Computed values

hybrid DFT (HSE06) gives a Bi2 Ni1 Ti4(100) slab (I4/mcm) (10.5 Å slab) a work function of 4.35 eV.
DFT (r2SCAN) gives the point defect Sb_Fe in B2 iron monosilicide (1 of 16 replaced) a ΔE_sub of 8.16 eV.
PET-OMat-S (machine-learned potential) predicts that As1 Sb1 Sc2 (R-3m) (remark: without LO-TO splitting) has a top zone-centre optical mode of 245 1/cm.
DFT (r2SCAN) gives a Nb2 O6 Sc1(001) slab (P2_1/c) (8.5 Å slab) a D(E) averaged from about 0.2 eV below to about 0.2 eV above EF of 0.171 states/eV per atom.
hybrid DFT (HSE06) predicts that Na3GaF6 (R-3) has a calculated largest spacing between adjacent energy levels near the Fermi level of 8.548 eV and a calculated occupied-unoccupied gap of 8.548 eV.
DFT (r2SCAN) gives the (110) surface of Mg4La5Al (P4/mmm) (10.9 Å film) a calculated VBM–CBM gap of 0.00 eV.
hybrid DFT (HSE06) predicts that the (11-20) surface of Ag4CuIn3 (P3m1) (6.1 Å film) has a calculated VBM–CBM gap of 0.00 eV.
WC gives the (010) surface of Ag2CdSiS3Se (Cm) (3.9 Å film) an ionisation energy of 5.48 eV.
DFT (PBEsol) predicts that a thin (0001)-oriented layer of Au1 Cu2 Sn4 (thickness ≈ 9 Å, indices referred to the ordered cell) has a D(E) averaged from about 0.2 eV below to about 0.2 eV above EF of 0.490 states/eV per atom.
DFT (r2SCAN) predicts that a Ca1 Cu3 Mg3(0001) slab (P6_3/m) (4.2 Å slab) has a work function of 2.80 eV.
DFT (r2SCAN) predicts that Sn substituting for Al (site 2 of 8) in Zr3NbAl12 (P4mm) (1 in 24) has an a of 3.996 Å, a cell length c of 17.12 Å, an average bond length at the dopant site (12 nearest neighbors) of 2.906 Å and a relative change in mean atomic volume of 1.504 %.
SevenNet-l3i5 (machine-learned potential) predicts that Al1 As4 Ga1 In2 O2 Rb4 (P1) has an E_f of -0.83 eV per atom.
hybrid DFT (HSE06) gives the (010) surface of Y6Bi3TeSe2 (C2/m) (19.2 Å film) a work function of 3.12 eV.
hybrid DFT (HSE06) predicts that Al3InGe4O14 (R-3m) has a V/N of 9.5 Å3/atom.
DFT (r2SCAN) predicts that Ge1 Si2 (P-4m2) has an a of 3.900 Å and a cell length c of 16.53 Å.
EAM (force field) gives Ni1 Pt3 W1 (C2/c) (remark: doubtful: it relaxed to a cell whose proportions differ from the given one's by over 8%) a V/N of 14.6 Å3/atom.